DFT results

| Compound | Symmetry | Method | Result | measured |
|---|---|---|---|---|
| hematite (diiron trioxide) | - | r2SCAN+U | largest atomic moment 3.89 μB; magnetisation 0.00 T; lead of parallel spins over the best other order -254 meV per magnetic atom | ordered moment 4.9 μB (α, for Fe), saturation magnetisation 0.00276 T (hematite (α), weak parasitic ferromagnetism, approximate) |
| KSbBr4 | P2/c | r2SCAN+rVV10 | formation energy -1.10 eV/atom | - |
| Ca3GeS4 | R3m | an optimally tuned hybrid (PBE-based) | tuned share of exact exchange at short range 30.4 %; spread of the Wannier function that it's tuned on 3.86 Å² | - |
| CsSbO2 | C2/c | PBEsol, with HSE06's band energies | momentum relaxation time of electrons 5 fs; electron mobility from full matrix elements, along the best axis 12 cm²/(V s); electrons' density-of-states mass on HSE06's bands 1.69 mₑ; weighted electron mobility, the mobility times the density-of-states mass to the power 3/2 19 cm²/(V s) | - |
| Li5NBr2 | P4/mmm | r2SCAN+rVV10 | net magnetic moment 0.00 μB/atom | - |
| LiBa2LaPb2 | P-4m2 | DFT (r2SCAN) | net magnetic moment 0.00 μB/atom | - |
| Hf3Zr3CoTe2 | P-62m | r2SCAN+rVV10, from the Fermi surface | mean plasma frequency 3.27 eV | - |
| Rb2Ga2As2O7 | P-3m1 | r2SCAN+rVV10 | net magnetic moment 0.00 μB/atom | - |